Calculated properties

compound & system & theory & mean nearest-neighbour distance [angstrom] & film thickness t from the outermost nuclear positions [angstrom] & minimum nearest-neighbour distance [angstrom] \\
\hline
B1 zirconium nitride(001) & 6.8 Å film & PBEsol & 2.213 & 4.708 & 2.145 \\